Calculated properties

monoclinic Al9Ni2 (P2_1/c)
functional: SG4
N(E) within ~0.4 eV of E_F: 0.332 states/eV per atom

tetragonal InPdTiMg (P4mm), substitutional germanium impurity at the indium site (Ge_{In}), 1 in 8
functional: HSE06
N(E) within ~0.4 eV of E_F: 0.498 states/eV per atom

B8 aluminum phosphide, substitutional oxygen impurity at the phosphorus site (O_{P}), 1 in 24
functional: vdW-DF3-opt2
remark: doubtful
N(E) within ~0.4 eV of E_F: 0.157 states/eV per atom

rhombohedral Zn4Pt8Sc15Zr (R3m)
functional: HISS
N(E) within ~0.4 eV of E_F: 0.492 states/eV per atom

orthorhombic Zn6TiZr5 (Cmmm), neutral vacant zirconium site (Va_{Zr}) (site 3 of 3), 36-atom cell
functional: BEEF-vdW
N(E) within ~0.4 eV of E_F: 0.769 states/eV per atom

tetragonal InMg2SrGe (I4mm)
functional: optB88-vdW
N(E) within ~0.4 eV of E_F: 0.294 states/eV per atom

tetragonal Al2CuNb (P4/mmm)
functional: vdW-DF3-opt1
N(E) within ~0.4 eV of E_F: 0.285 states/eV per atom

Sc2BiS (R-3m), Cl substituting for S, 1 in 7
functional: HISS
N(E) within ~0.4 eV of E_F: 0.338 states/eV per atom

trigonal RhZr6As2 (P31m)
functional: r²SCAN+D3(BJ)-ATM
N(E) within ~0.4 eV of E_F: 0.759 states/eV per atom

orthorhombic PtCoRuTa (Pmmm), substitutional manganese impurity at the cobalt site (Mn_{Co}), 1 in 8
functional: MVS
N(E) within ~0.4 eV of E_F: 0.675 states/eV per atom
spin polarization around the Fermi energy: -46.27 %
total magnetic moment per cell: 14.59 μ_B
max. atomic spin moment m_s: 3.430 μ_B

cubic NiCu3Co16Ti4 (P-43m)
functional: PBEsol
N(E) within ~0.4 eV of E_F: 1.258 states/eV per atom
spin polarization around the Fermi energy: -53.79 %
max. atomic spin moment m_s: 1.225 μ_B
mixing energy relative to TiCo4Cu and TiCo4Ni in the F-43m structure: -0.313 meV per atom

monoclinic Al8Ag4Y (C2/m)
functional: LDA
N(E) within ~0.4 eV of E_F: 0.308 states/eV per atom

Nb2W2Se7Te (P1), S substituting for Se (site 3 of 7), 1 in 14
functional: optB88-vdW
N(E) within ~0.4 eV of E_F: 0.523 states/eV per atom

rhombohedral Ru2BiLaO6 (R3), neutral vacant ruthenium site (Va_{Ru}) (site 2 of 2), 30-atom cell
functional: r2SCAN
remark: doubtful: the average over energy may be far from the value at the Fermi level itself, and can even change the other way
N(E) within ~0.4 eV of E_F: 0.697 states/eV per atom

A15 V3Au (Pm-3n), Zn substituting for Au, 1 in 8
functional: PBEsol
N(E) within ~0.4 eV of E_F: 1.336 states/eV per atom

cubic Co2Np (Fd-3m), substitutional lanthanum impurity at the neptunium site (La_{Np}), 12.5% La
functional: r2SCAN
remark: doubtful
N(E) within ~0.4 eV of E_F: 1.461 states/eV per atom
spin polarization around the Fermi energy: 58.00 %
total magnetic moment per cell: 12.64 μ_B
max. atomic spin moment m_s: 3.638 μ_B

TiPd2Zn (I4/mmm), Cd substituting for Zn, 20% Cd
functional: r²SCAN+D3(BJ)
remark: doubtful: the average over energy may be far from the value at the Fermi level itself, and can even change the other way
N(E) within ~0.4 eV of E_F: 0.707 states/eV per atom

tetragonal AlPd4Mg3 (I4/mmm)
functional: r²SCAN+rVV10
N(E) within ~0.4 eV of E_F: 0.368 states/eV per atom

Cr2RhN (P-6m2), neutral N vacancy, 36-atom cell
functional: SOGGA
N(E) within ~0.4 eV of E_F: 0.965 states/eV per atom

trigonal PtTiS4 (P-3m1), substitutional tantalum impurity at the titanium site (Ta_{Ti}), 1 in 4
functional: GFN1-xTB (tight binding)
remark: doubtful: it relaxed to a cell whose proportions differ from the given one's by over 8%
N(E) within ~0.4 eV of E_F: 0.870 states/eV per atom

orthorhombic AlGaPdRu (Pmmm), neutral ruthenium-on-palladium antisite (Ru_{Pd}), 32-atom cell
functional: HLE17
N(E) within ~0.4 eV of E_F: 0.238 states/eV per atom

Nb3Te (Pm-3n), Li substituting for Nb, 4.17% Li
functional: HSE06
N(E) within ~0.4 eV of E_F: 0.429 states/eV per atom

tetragonal Ni2Pt9Co (P4/mmm), neutral platinum-on-nickel antisite (Pt_{Ni}), 48-atom cell
functional: r2SCAN
N(E) within ~0.4 eV of E_F: 1.054 states/eV per atom
spin polarization around the Fermi energy: -31.56 %
total magnetic moment per cell: 23.69 μ_B
max. atomic spin moment m_s: 2.302 μ_B

hexagonal Zn6TaTi2 (P6/mmm), substitutional silver impurity at the zinc site (Ag_{Zn}), 1 in 18
functional: r2SCAN
N(E) within ~0.4 eV of E_F: 0.651 states/eV per atom